First-principles data

compound  symmetry  system  method  remark  result
palladium platinum sulfide Pd3PtS4  P42/m, no. 84  p-type conduction  HSE06 + spin-orbit coupling  -  thermopower S with 1e+18 carriers/cm³ at 600 K 674 μV K⁻¹; thermopower S with 1e+19 carriers/cm³ at 600 K 489 μV K⁻¹; thermopower S with 1e+20 carriers/cm³ at 600 K 292 μV K⁻¹; thermopower S with 1e+21 carriers/cm³ at 600 K 103 μV K⁻¹
Ca-Mg-Sn compound CaMgSn  Pnma, no. 62  p-type conduction  r2SCAN + spin-orbit coupling  The undoped crystal's own electrons and holes change the coefficient by 10 μV/K or more up to 10²⁰ per cm³ at 300 K, up to 10²⁰ at 600 K and up to 10²⁰ at 900 K, and the second set's often at heavier doping and lower temperature too. Those values, of which some even have their sign reversed, hang on the overlap, and on giving electrons and holes the same relaxation time. r2SCAN can close a real gap. HSE06 gives these bands no gap  thermopower S with 1e+18 carriers/cm³ at 600 K -38 μV K⁻¹; thermopower S with 1e+19 carriers/cm³ at 600 K -32 μV K⁻¹; thermopower S with 1e+20 carriers/cm³ at 600 K 31 μV K⁻¹; thermopower S with 1e+21 carriers/cm³ at 600 K 50 μV K⁻¹
CaAu2GeSe4  I222  electrons  r2SCAN + spin-orbit coupling  -  thermopower S with 1e+18 carriers/cm³ at 600 K -542 μV K⁻¹; thermopower S with 1e+19 carriers/cm³ at 600 K -346 μV K⁻¹; thermopower S with 1e+20 carriers/cm³ at 600 K -164 μV K⁻¹; thermopower S with 1e+21 carriers/cm³ at 600 K -61 μV K⁻¹
delafossite CuTaN2  R-3m  electrons  HSE06 + spin-orbit coupling  -  thermopower S with 1e+18 carriers/cm³ at 600 K -674 μV K⁻¹; thermopower S with 1e+19 carriers/cm³ at 600 K -476 μV K⁻¹; thermopower S with 1e+20 carriers/cm³ at 600 K -280 μV K⁻¹; thermopower S with 1e+21 carriers/cm³ at 600 K -103 μV K⁻¹
CdC6O4Cl2·3H2O  C2/c  electrons  r2SCAN + spin-orbit coupling  The undoped crystal's own electrons and holes change the coefficient by 10 μV/K or more up to 10¹⁸ per cm³ at 900 K, and the second set's often at heavier doping and lower temperature too. Those values hang on the gap, and on giving electrons and holes the same relaxation time. r2SCAN usually makes a gap too narrow. HSE06 gives these bands a gap of 2.11 eV; The electrons are so heavy that they may hop rather than move in bands, which the calculation assumes  thermopower S with 1e+18 carriers/cm³ at 600 K -728 μV K⁻¹; thermopower S with 1e+19 carriers/cm³ at 600 K -530 μV K⁻¹; thermopower S with 1e+20 carriers/cm³ at 600 K -331 μV K⁻¹; thermopower S with 1e+21 carriers/cm³ at 600 K -128 μV K⁻¹
AgIn2PSe2  I-4m2  electrons  r2SCAN + spin-orbit coupling  The undoped crystal's own electrons and holes change the coefficient by 10 μV/K or more up to 10¹⁸ per cm³ at 600 K and up to 10¹⁸ at 900 K, and the second set's often at heavier doping and lower temperature too. Those values hang on the gap, and on giving electrons and holes the same relaxation time. r2SCAN usually makes a gap too narrow. HSE06 gives these bands a gap of 0.81 eV  thermopower S with 1e+18 carriers/cm³ at 600 K -225 μV K⁻¹; thermopower S with 1e+19 carriers/cm³ at 600 K -105 μV K⁻¹
ordered Mg0.5Cd0.5Te  Pmn21, no. 31  electron carriers  HSE06 + spin-orbit coupling  -  thermopower S with 1e+18 carriers/cm³ at 600 K -349 μV K⁻¹; thermopower S with 1e+19 carriers/cm³ at 600 K -166 μV K⁻¹; thermopower S with 1e+20 carriers/cm³ at 600 K -53 μV K⁻¹
NH4LiBeF4  Pna21  holes  r2SCAN + spin-orbit coupling  The holes are so heavy that they may hop rather than move in bands, which the calculation assumes  thermopower S with 1e+18 carriers/cm³ at 600 K 844 μV K⁻¹; thermopower S with 1e+19 carriers/cm³ at 600 K 646 μV K⁻¹; thermopower S with 1e+20 carriers/cm³ at 600 K 447 μV K⁻¹; thermopower S with 1e+21 carriers/cm³ at 600 K 248 μV K⁻¹
yttrium gallium fluoride YGaF6  Fm-3m, no. 225  electron carriers  HSE06 + spin-orbit coupling  -  thermopower S with 1e+18 carriers/cm³ at 600 K -517 μV K⁻¹; thermopower S with 1e+19 carriers/cm³ at 600 K -320 μV K⁻¹; thermopower S with 1e+20 carriers/cm³ at 600 K -141 μV K⁻¹
CdC2O4·3H2O  P-1, no. 2  electron carriers  r2SCAN + spin-orbit coupling  The electrons are so heavy that they may hop rather than move in bands, which the calculation assumes  thermopower S with 1e+18 carriers/cm³ at 600 K -787 μV K⁻¹; thermopower S with 1e+19 carriers/cm³ at 600 K -589 μV K⁻¹; thermopower S with 1e+20 carriers/cm³ at 600 K -390 μV K⁻¹; thermopower S with 1e+21 carriers/cm³ at 600 K -187 μV K⁻¹
CaCl2·6H2O  P321  electrons  HSE06 + spin-orbit coupling  -  thermopower S with 1e+18 carriers/cm³ at 600 K -483 μV K⁻¹; thermopower S with 1e+19 carriers/cm³ at 600 K -288 μV K⁻¹; thermopower S with 1e+20 carriers/cm³ at 600 K -117 μV K⁻¹
HoOF  R-3m, no. 166  p-type conduction  r2SCAN + spin-orbit coupling  -  thermopower S with 1e+18 carriers/cm³ at 600 K 782 μV K⁻¹; thermopower S with 1e+19 carriers/cm³ at 600 K 583 μV K⁻¹; thermopower S with 1e+20 carriers/cm³ at 600 K 385 μV K⁻¹; thermopower S with 1e+21 carriers/cm³ at 600 K 187 μV K⁻¹
ordered ZnTe0.5Se0.5  P3m1, no. 156  electron carriers  HSE06 + spin-orbit coupling  -  thermopower S with 1e+18 carriers/cm³ at 600 K -340 μV K⁻¹; thermopower S with 1e+19 carriers/cm³ at 600 K -159 μV K⁻¹; thermopower S with 1e+20 carriers/cm³ at 600 K -49 μV K⁻¹
MoO2F2  Pmc21, no. 26  electron carriers  r2SCAN + spin-orbit coupling  -  thermopower S with 1e+18 carriers/cm³ at 600 K -678 μV K⁻¹; thermopower S with 1e+19 carriers/cm³ at 600 K -479 μV K⁻¹; thermopower S with 1e+20 carriers/cm³ at 600 K -281 μV K⁻¹; thermopower S with 1e+21 carriers/cm³ at 600 K -87 μV K⁻¹
CaP2N4  Cc, no. 9  p-type conduction  r2SCAN + spin-orbit coupling  -  thermopower S with 1e+18 carriers/cm³ at 600 K 708 μV K⁻¹; thermopower S with 1e+19 carriers/cm³ at 600 K 510 μV K⁻¹; thermopower S with 1e+20 carriers/cm³ at 600 K 314 μV K⁻¹; thermopower S with 1e+21 carriers/cm³ at 600 K 129 μV K⁻¹
barium tantalum oxide Ba5Ta4O15  P-3m1, no. 164  electron carriers  HSE06 + spin-orbit coupling  -  thermopower S with 1e+18 carriers/cm³ at 600 K -634 μV K⁻¹; thermopower S with 1e+19 carriers/cm³ at 600 K -437 μV K⁻¹; thermopower S with 1e+20 carriers/cm³ at 600 K -248 μV K⁻¹; thermopower S with 1e+21 carriers/cm³ at 600 K -110 μV K⁻¹
bismuth indium selenide BiInSe2  R3m, no. 160  electron carriers  HSE06 + spin-orbit coupling  -  thermopower S with 1e+18 carriers/cm³ at 600 K -50 μV K⁻¹; thermopower S with 1e+19 carriers/cm³ at 600 K -194 μV K⁻¹; thermopower S with 1e+20 carriers/cm³ at 600 K -123 μV K⁻¹; thermopower S with 1e+21 carriers/cm³ at 600 K -68 μV K⁻¹
CoGeS  P21/c, no. 14  p-type conduction  HSE06 + spin-orbit coupling  -  thermopower S with 1e+18 carriers/cm³ at 600 K 218 μV K⁻¹; thermopower S with 1e+19 carriers/cm³ at 600 K 344 μV K⁻¹; thermopower S with 1e+20 carriers/cm³ at 600 K 226 μV K⁻¹; thermopower S with 1e+21 carriers/cm³ at 600 K 89 μV K⁻¹
Ba2BN2F  Pnma  electrons  r2SCAN + spin-orbit coupling  -  thermopower S with 1e+18 carriers/cm³ at 600 K -658 μV K⁻¹; thermopower S with 1e+19 carriers/cm³ at 600 K -460 μV K⁻¹; thermopower S with 1e+20 carriers/cm³ at 600 K -273 μV K⁻¹; thermopower S with 1e+21 carriers/cm³ at 600 K -114 μV K⁻¹
CH3NH3AsO2·H2O  P21  electrons  r2SCAN + spin-orbit coupling  -  thermopower S with 1e+18 carriers/cm³ at 600 K -714 μV K⁻¹; thermopower S with 1e+19 carriers/cm³ at 600 K -516 μV K⁻¹; thermopower S with 1e+20 carriers/cm³ at 600 K -319 μV K⁻¹; thermopower S with 1e+21 carriers/cm³ at 600 K -135 μV K⁻¹
AgMgInF6  P42nm  holes  HSE06 + spin-orbit coupling  -  thermopower S with 1e+18 carriers/cm³ at 600 K 832 μV K⁻¹; thermopower S with 1e+19 carriers/cm³ at 600 K 634 μV K⁻¹; thermopower S with 1e+20 carriers/cm³ at 600 K 435 μV K⁻¹; thermopower S with 1e+21 carriers/cm³ at 600 K 232 μV K⁻¹
BaSnV2O8  C2/m  holes  r2SCAN + spin-orbit coupling  -  thermopower S with 1e+18 carriers/cm³ at 600 K 748 μV K⁻¹; thermopower S with 1e+19 carriers/cm³ at 600 K 550 μV K⁻¹; thermopower S with 1e+20 carriers/cm³ at 600 K 353 μV K⁻¹; thermopower S with 1e+21 carriers/cm³ at 600 K 167 μV K⁻¹
calcium zinc oxide CaZnO2  P3121, no. 152  electron carriers  HSE06 + spin-orbit coupling  -  thermopower S with 1e+18 carriers/cm³ at 600 K -464 μV K⁻¹; thermopower S with 1e+19 carriers/cm³ at 600 K -270 μV K⁻¹; thermopower S with 1e+20 carriers/cm³ at 600 K -104 μV K⁻¹
Li-Y-Ga compound LiYGa4  P-6m2, no. 187  p-type conduction  HSE06 + spin-orbit coupling  -  thermopower S with 1e+18 carriers/cm³ at 600 K -25 μV K⁻¹; thermopower S with 1e+19 carriers/cm³ at 600 K -25 μV K⁻¹; thermopower S with 1e+20 carriers/cm³ at 600 K -20 μV K⁻¹; thermopower S with 1e+21 carriers/cm³ at 600 K 30 μV K⁻¹
Sr5OS4  I4, no. 79  p-type conduction  r2SCAN + spin-orbit coupling  -  thermopower S with 1e+18 carriers/cm³ at 600 K 684 μV K⁻¹; thermopower S with 1e+19 carriers/cm³ at 600 K 487 μV K⁻¹; thermopower S with 1e+20 carriers/cm³ at 600 K 296 μV K⁻¹; thermopower S with 1e+21 carriers/cm³ at 600 K 140 μV K⁻¹
Ag3Sc3ZrS8  R-3m  holes  HSE06 + spin-orbit coupling  -  thermopower S with 1e+18 carriers/cm³ at 600 K 707 μV K⁻¹; thermopower S with 1e+19 carriers/cm³ at 600 K 509 μV K⁻¹; thermopower S with 1e+20 carriers/cm³ at 600 K 311 μV K⁻¹; thermopower S with 1e+21 carriers/cm³ at 600 K 120 μV K⁻¹
potassium yttrium copper sulfide KY2CuS4  Cmcm, no. 63  p-type conduction  r2SCAN + spin-orbit coupling  The undoped crystal's own electrons and holes change the coefficient by 10 μV/K or more up to 10¹⁸ per cm³ at 900 K, and the second set's often at heavier doping and lower temperature too. Those values hang on the gap, and on giving electrons and holes the same relaxation time. r2SCAN usually makes a gap too narrow. HSE06 gives these bands a gap of 1.94 eV  thermopower S with 1e+18 carriers/cm³ at 600 K 654 μV K⁻¹; thermopower S with 1e+19 carriers/cm³ at 600 K 456 μV K⁻¹; thermopower S with 1e+20 carriers/cm³ at 600 K 266 μV K⁻¹; thermopower S with 1e+21 carriers/cm³ at 600 K 122 μV K⁻¹
Ag2S2O7  P-1  holes  r2SCAN + spin-orbit coupling  The holes are so heavy that they may hop rather than move in bands, which the calculation assumes  thermopower S with 1e+18 carriers/cm³ at 600 K 807 μV K⁻¹; thermopower S with 1e+19 carriers/cm³ at 600 K 608 μV K⁻¹; thermopower S with 1e+20 carriers/cm³ at 600 K 410 μV K⁻¹; thermopower S with 1e+21 carriers/cm³ at 600 K 212 μV K⁻¹
AgBi4F13  I-4  holes  HSE06 + spin-orbit coupling  The holes are so heavy that they may hop rather than move in bands, which the calculation assumes  thermopower S with 1e+18 carriers/cm³ at 600 K 812 μV K⁻¹; thermopower S with 1e+19 carriers/cm³ at 600 K 613 μV K⁻¹; thermopower S with 1e+20 carriers/cm³ at 600 K 414 μV K⁻¹; thermopower S with 1e+21 carriers/cm³ at 600 K 211 μV K⁻¹
bismuth indium sulfide Bi4In2S9  P-3c1, no. 165  electron carriers  r2SCAN + spin-orbit coupling  The undoped crystal's own electrons and holes change the coefficient by 10 μV/K or more up to 10¹⁹ per cm³ at 900 K, and the second set's often at heavier doping and lower temperature too. Those values hang on the gap, and on giving electrons and holes the same relaxation time. r2SCAN usually makes a gap too narrow. HSE06 gives these bands a gap of 0.86 eV  thermopower S with 1e+18 carriers/cm³ at 600 K -473 μV K⁻¹; thermopower S with 1e+19 carriers/cm³ at 600 K -285 μV K⁻¹; thermopower S with 1e+20 carriers/cm³ at 600 K -131 μV K⁻¹; thermopower S with 1e+21 carriers/cm³ at 600 K -61 μV K⁻¹
magnesium platinum oxide Mg2Pt3O8  C2/m, no. 12  electron carriers  r2SCAN + spin-orbit coupling  -  thermopower S with 1e+18 carriers/cm³ at 600 K -754 μV K⁻¹; thermopower S with 1e+19 carriers/cm³ at 600 K -556 μV K⁻¹; thermopower S with 1e+20 carriers/cm³ at 600 K -358 μV K⁻¹; thermopower S with 1e+21 carriers/cm³ at 600 K -162 μV K⁻¹
calcium molybdenum nitride Ca5Mo2N7  P-1, no. 2  electron carriers  HSE06 + spin-orbit coupling  -  thermopower S with 1e+18 carriers/cm³ at 600 K -720 μV K⁻¹; thermopower S with 1e+19 carriers/cm³ at 600 K -522 μV K⁻¹; thermopower S with 1e+20 carriers/cm³ at 600 K -324 μV K⁻¹; thermopower S with 1e+21 carriers/cm³ at 600 K -133 μV K⁻¹